At the PBEsol on HSE06 geometries level, a vacancy–Sr defect pair (V_O–Sr_Zr) in baddeleyite (zirconium oxide) (charge -1, spin 1/2, on the O site with 3 Zr at a mean 2.09 Å, about C1 symmetry, nucleus: Zr with 6 O at 2.00 to 2.28 Å, 3.59 Å from the atom with the most spin) (remark: hardly checked against measurements for such a metal; much of the isotropic part may be the PAW potential's error; the isotropic part is numerically unsure by about 3 MHz; the orbital term is left out, and may be large; the isotropic part lacks core polarization) shows an a_iso(⁹¹Zr) of -68.3 MHz.
According to DD-PBE0 on HSE06 geometries, an Y–F defect pair (Y_Hf–F_O) in ordered Hf₀.₅Zr₀.₅O₂ [Pc, No. 7] (polar orthorhombic phase, Hf and Zr in alternate (001) planes, charge +1, spin 1/2, on the O site with 2 Hf and 1 Zr at a mean 2.11 Å, about C1 symmetry, nucleus: Zr with 7 O at 2.05 to 2.24 Å, 2.17 Å from the atom with the most spin) (remark: a lower, rearranged state exists; the isotropic part is numerically unsure by about 3 MHz; the isotropic part lacks core polarization) has an a_iso(⁹¹Zr) of 11.3 MHz.